bare Ru(0001), reaction [C4H9S]* + Hf(OtBu)4 → OtBu* + [C4H9S]Hf(OtBu)3 (Hf(OtBu)4 = tetrakis(tert-butoxo)hafnium) at a full inhibitor layer of butanethiol (bound by BuSH → C4H9S* + ½ H2; 5.7 per nm²), less one molecule per cell,, 1.57 nm² cell, gas at 10 Pa | transition-state theory on optB88-vdW//r2SCAN+rVV10 (remark: not checked against measurements; a surface atom is drawn up, over an unknown barrier; an inhibitor lifts off the surface, over an unknown barrier; from a constrained structure, not a true saddle; with estimated vibrations) | log k (base 10, k in s⁻¹) for the surface reaction from the adsorbed state at 250 °C -46.7
m-hafnia, copper-on-hafnium substitution (Cu_Hf), charge 0, spin 1/2, about C1 symmetry, nucleus: Hf with 7 O at 2.06 to 2.16 Å, 2.06 Å from the atom with the most spin | HSE (remark: hardly checked against measurements for such a metal; a lower, rearranged state exists; the isotropic part lacks core polarization) | smallest-magnitude principal value of the ¹⁷⁷Hf hyperfine tensor -22.6 MHz | ¹⁷⁷Hf A-tensor eigenvalue of intermediate magnitude -24.4 MHz | largest-magnitude principal value of the ¹⁷⁷Hf hyperfine tensor -24.8 MHz
amorphous phase of In-Ga-Zn-O with 3:1:2 cation stoichiometry, Zn atom (bonded to 4 O at 1.91 to 1.99 Å), defect-free, melt-quenched sample 2 | LAK on r2SCAN geometries (remark: such values missed their lab check; a learned potential made the glass) | nuclear quadrupole coupling constant C_Q of ⁶⁷Zn -19.6 MHz
Te-doped 4H-SiC (P6₃mc, 1.0×10²¹ cm⁻³, 2.08% of C sites substituted), periodic array of neutral dopants, site beside 4 Si (hexagonal), at the undoped r2SCAN lattice, site symmetry m | r²SCAN (remark: not checked against measurements; another form is close in energy, and other methods may prefer it) | mean Te nearest-neighbour bond length 2.386 Å | minimum nearest-neighbor bond length d_min of Te 2.347 Å | maximum nearest-neighbour distance of Te 2.497 Å | Te off-center displacement 0.15 Å | average first-nearest-neighbor (1NN) distance at the host site prior to substitution 1.886 Å | ⟨Δa/a⟩ expected on full cell relaxation 0.732 %
gas-phase reaction MoCl5(OSiMe3) → MoCl5 + OSiMe3 | a collision-limit estimate on CCSD(T)//PBE0-D3(BJ) (remark: not checked against measurements) | upper-bound log10 k(p→∞) at 200 °C, with k in s⁻¹ -8.7 | upper-bound log10 k(p→∞) at 300 °C, with k in s⁻¹ -3.7 | upper-bound log10 k(p→∞) at 400 °C, with k in s⁻¹ -0.2
interstitial H atom near the interface of a SiO2 layer on Si(111), d = 0.1 Å from interface 2 into a-SiO2, bonding: 2 Si (q = +1), 1 Si (q = -1) | HISS (remark: one site in one model; the same calculation in HSE06 missed its lab check) | Fermi energy relative to the Si VBM at which charge states +1 and -1 are equally stable 1.14 eV
bixbyite In2O3 [Ia-3], N on O's site next to a vacancy of In, charge +2, C1 symmetry, local vibrational mode: the highest of 3 found about its light atoms | PBEsol at r2SCAN's lattice (remark: its lab check passed, but had no case like this; the defect has a further local mode, which wasn't calculated) | harm. freq. 1294 cm^-1
a-Ga-Zn-O (cation ratio Ga:Zn = 2:1), Zn atom (bonded to 4 O; 2.11 Å from the defect) at an O vacancy (charge 0; the missing O was bonded to 2 Ga and 2 Zn; nearest metals Ga at 1.4 Å, Ga at 1.6 Å, Zn at 2.1 Å, Zn at 2.6 Å and Ga at 3.4 Å) | r²SCAN (remark: not checked against measurements; a learned potential made the glass; with the core hole its sign may differ) | initial-state Zn 1s core-level binding energy shift relative to the Zn average in the defect-free film 0.48 eV | initial-state chemical shift of the Zn 1s XPS binding energy from the same atom's defect-free value 0.11 eV
the gas-phase dissociative electron attachment e⁻ + n-C3F7OCF=CF2 → n-C3F7⁻ + CF2CFO, parent molecule: perfluoro(propyl vinyl ether) | PBE0-D3(BJ)//ωB97X-D3(BJ) (remark: not checked against measurements) | thermochemical onset at 0 K 0.17 eV
amorphous-phase Zr2Al2O7, reaction Al-O + NH3 → Al-NH2 + H-O of one molecule with one Al-O bond, at one 1.79 Å bond selected for low product energy, attacked Al coordinated by 4 O, leaving O by 2 Al and 1 Zr, its other bonds at 112° and 135° to the breaking bond | rev-vdW-DF2 on r2SCAN+rVV10 geometries (remark: barely checked against measurements; a learned potential made the glass; other bonds change too; probably about 0.2 eV too low, to judge by coupled cluster on molecules; the search is unsure in glasses with a metal; includes the molecule's move from another atom, where it may react more easily; the attacked bond doesn't fully break) | barrier to reaction from the molecule's energetically most favourable state beside the bond 1.05 eV
Pb2Pd3Se2 [R-3m], r2SCAN-optimized geometry | LAK + Boltzmann transport with a constant mean free path (remark: the same calculation in r2SCAN missed its lab check; the mean Hall coefficient's sign depends on the scattering that is assumed) | 295 K ordinary Hall coeff. (low field, B along a, − for electrons, + for holes) 6.61 ×10⁻¹⁰ m³/C | low-field ordinary R_H (295 K, H ∥ c) 5.13 ×10⁻¹⁰ m³/C | directional mean of the ordinary Hall coefficient for ω_cτ ≪ 1 at 295 K (R_H < 0 for electrons) 6.11 ×10⁻¹⁰ m³/C
wurtzite zinc(II) oxide, arsenic-on-zinc substitution (As_Zn), in the q = +3 charge state | r²SCAN | As displacement from the ideal lattice site 0.01 Å
isolated Xe⁰–Tl⁰ atom pair, zero of energy at infinitely separated atoms, lowest electronic state obtained | scalar-relativistic ωB97M-V (remark: not checked against measurements; lacks spin-orbit coupling, which matters here) | interaction potential at an internuclear distance of 1.2 Å 163.5 eV | interaction potential at an internuclear distance of 1.3 Å 110.0 eV | interaction potential at an internuclear distance of 1.4 Å 75.41 eV | interaction potential at an internuclear distance of 1.5 Å 52.47 eV | interaction potential at an internuclear distance of 1.6 Å 36.94 eV | interaction potential at an internuclear distance of 1.8 Å 18.78 eV
Nb [Im-3m], Si on Nb's site | RPBE + defect scattering theory | specific residual resistivity (dilute limit) 4.97 μΩ cm per at.%
H/Si(111) (1 ML, one H on each top Si), Hf atom (in C9H24HfN3; bonded to 3 N, and to Si of the surface) of the adsorbed product of the step Si-H* + Hf(NEtMe)4 → Si-Hf(NEtMe)3* + HNEtMe, adsorbed at a surface density of 0.87 × 10¹⁴ per cm² | HSE06 ΔSCF on r2SCAN+rVV10 geometries (remark: its lab check passed, but had no case like this; its calibration, in a metal, may not carry over; the product may have lower forms; less sure for a transition metal in a compound) | Hf 4f7/2 XPS binding energy referred to the vacuum level of the surface before adsorption and calibrated to a single measured peak 20.24 eV
titanium disilicide [Fddd], C54-type structure, setting with b < a < c, [011] tensile loading, remaining stresses relaxed to zero | r²SCAN (remark: past the first instability in r2SCAN) | ε_trans along [100] at ε_axial = +12.5% -1.0 % | ε_trans along [100] at ε_axial = +15% -1.3 % | ε_trans along [100] at ε_axial = +17.5% -1.7 % | ε_trans along [100] at ε_axial = +20% -2.2 %
molybdenum disilicide [I4/mmm], freestanding 0.68-nm-thick (110)-oriented thin film, 3 atomic layers thick, top surface covered by an ordered fluorine overlayer at 5.6 atoms nm⁻², T = 300 K, current ∥ [1-1-1] | r²SCAN (remark: not checked against measurements) | ballistic-limit G/W 4.19 G₀/nm | ballistic conductance per unit area 0.478 ×10¹⁵ S/m² | Sharvin conductance per unit area relative to the bulk value 3.53 | fraction of bulk conductivity at the same constant scattering time 2.15 | ballistic conductance normalized to the clean-film value in the same crystallographic direction 0.843
a-In-Zn-O (cation ratio In:Zn = 1:3), O atom (neighbours Zn at 1.93 Å (which has 4 O), Zn at 1.98 Å (4 O), Zn at 2.05 Å (4 O), In at 2.22 Å (6 O); 2.14 Å from the defect) at an O vacancy (charge +2; the missing O was bonded to 3 In and 1 Zn; nearest metals Zn at 1.7 Å, In at 2.6 Å, In at 2.7 Å, In at 2.8 Å and Zn at 3.2 Å) | r2SCAN with a full core hole (remark: such values missed their lab check; a learned potential made the glass; includes a lasting rearrangement of the glass) | oxygen K-edge absorption threshold shift ΔE relative to the same atom in the absence of the defect -0.22 eV | O K-edge XANES centroid shift (same atom, with defect minus without) 0.33 eV
TiO2(110) (rutile, clean surface), surface O atom (bonded to 2 Ti, and to Si of the adsorbate; 0.1 Å above the adsorbate-free surface's top heavy atom) beside the adsorbed product of the step SiMe3(NMe2) → SiMe3* + NMe2*, adsorbed at a surface density of 0.87 × 10¹⁴ per cm² | HSE06 ΔSCF on r2SCAN+rVV10 geometries (remark: its lab check passed, but had no case like this; the product may have lower forms) | O 1s XPS binding energy referred to the vacuum level of the surface before adsorption and calibrated to a single measured peak 536.58 eV | ΔBE(O 1s) vs. the substrate peak 0.43 eV
Ni2SeTaTe [Pnma], geometry optimized at the r²SCAN level, axis convention b < a < c | HSE06 + Boltzmann transport with a constant relaxation time (remark: the same calculation in r2SCAN missed its lab check on Hall coefficients for a constant mean free path; without dispersion, so weakly bound layers or chains may lie too far apart; a component's sign depends on the scattering that is assumed; so anisotropic that a polycrystal's value can lie far from the mean; numerically unsure, as it hardly conducts in one direction) | 295 K ordinary Hall coeff. (low field, B along a, − for electrons, + for holes) -1.32 ×10⁻¹⁰ m³/C | ordinary Hall coefficient for B ∥ b and ω_cτ ≪ 1 at 295 K (R_H < 0 for electrons) -5.59 ×10⁻¹⁰ m³/C | low-field ordinary R_H (295 K, H ∥ c) 4.44 ×10⁻¹⁰ m³/C | directional mean of the ordinary Hall coefficient for ω_cτ ≪ 1 at 295 K (R_H < 0 for electrons) -0.826 ×10⁻¹⁰ m³/C
decomposition of chemisorbed or physisorbed HfHCl to surface-bound HfH and Cl on Hf/N-terminated HfN(100) | r2SCAN+rVV10//rev-vdW-DF2 (remark: the same calculation in rev-vdW-DF2 missed its lab check; the program warned about an electronic state) | E_a from the adsorbed reactant 1.14 eV
B3-type Ga0.75Sc0.25N with La at 16.7% cation-site occupancy, fully relaxed, single Ga28Sc12La8N48 SQS | r2SCAN+rVV10 (remark: not checked against measurements) | relative energy (wurtzite phase = 0) 48.7 meV per formula unit
Al(acac)I2 adsorbed on Al-terminated θ-CuAl2(001), acac: acetylacetonate | optB88-vdW//rev-vdW-DF2 (remark: the same calculation in rev-vdW-DF2 missed its lab check on binding energies; an adsorbate has partly split) | ΔG_ads (harmonic approximation, 200 °C, 10 Pa) -0.91 eV | ΔG_ads (harmonic approximation, 300 °C, 10 Pa) -0.58 eV | ΔG_ads (harmonic approximation, 400 °C, 10 Pa) -0.26 eV
gas-phase cleavage of the parent ion OsOCl⁺ into the fragment ion OsO⁺ and atomic Cl | ωB97M-V//ωB97X-D3(BJ) (remark: not checked against measurements; a ground state's spin is unsure) | dissociation energy at 0 K 4.17 eV
an isolated pair of neutral Mn and Lu atoms, lowest electronic state found | scalar-relativistic r2SCAN | highest occupied molecular orbital energy at a separation of 0.7 Å -5.33 eV | highest occupied molecular orbital energy at a separation of 0.8 Å -4.73 eV | highest occupied molecular orbital energy at a separation of 0.9 Å -4.24 eV | highest occupied molecular orbital energy at a separation of 1 Å -3.93 eV | highest occupied molecular orbital energy at a separation of 1.1 Å -3.71 eV | highest occupied molecular orbital energy at a separation of 1.2 Å -3.60 eV
a-BN with sp² hybridization, one Ar atom, guest in the most stable position of one cell, its centre 3.05 Å from the nearest atom of the empty glass, nearest guest–host pair Ar–B at 3.09 Å | r2SCAN+rVV10 (remark: not checked against measurements; the glass is a bond-switching model) | dissolution energy (referenced to the free gas, negative if favorable) -0.28 eV | zero-point energy (ZPE) contribution to the energy of solution 0.01 eV
Y/Ta co-doped tetragonal ZrO2 (P42/nmc) with 3.12% Y and 3.12% Ta on the cation sites, fully relaxed, single Zr30YTaO64 SQS | GGA-PBEsol (remark: not checked against measurements) | mean optical dielectric constant 5.57
rutile germania, oxygen divacancy (Va_O–Va_O), charge 0, atom: Ge with 4 O at 1.86 to 1.98 Å, 1.7 Å from the defect | PBEsol ΔSCF on r2SCAN geometries (remark: such values missed their lab check) | Ge 2p core-electron binding energy shift (ΔCEBE) relative to the pristine lattice -1.07 eV
gas-phase ion-pair formation e⁻ + SnMe3(dmp) → SnMe3⁻ + dmp⁺ (rearranged) + e⁻, dmp: 3-dimethylaminopropyl | ωB97M-V//ωB97X-D3(BJ) (remark: not checked against measurements) | thermochemical onset at 0 K 6.33 eV
AuCu3-type LuPd3, r2SCAN-optimized geometry | r2SCAN with spin–orbit coupling | ⟨v_F⟩ 6.46 ×10⁵ m/s
aqueous Ge-Si scission with OH⁻ as the etching species (GeH(GeH3)2-SiH3 cluster for SiGe), direct mechanism with no adduct intermediate, 3 additional explicit waters, etchant concentration 1 mol/L | ωB97M-V/C-PCM//B3LYP-D4 (remark: this method missed its lab check) | free energy of the pre-reaction complex with respect to the isolated reactants at 25 °C 44.4 kJ/mol | G(intermediate) − G(separated reactants) at 25 °C (bond broken, new group on the center) 109.9 kJ/mol | Gibbs free energy of the second transition state (H transfer) relative to the separated reactants at 25 °C 120.7 kJ/mol | Gibbs free energy of the product complex relative to the separated reactants at 25 °C 33.1 kJ/mol
gas-phase reaction cyclo[C(CHCH2)CHCHCHCHCH] → cyclo[C(CCH2)CHCHCHCHCH] + H | RPBE//PBE0-D3(BJ) | reaction enthalpy at 298 K 388.4 kJ/mol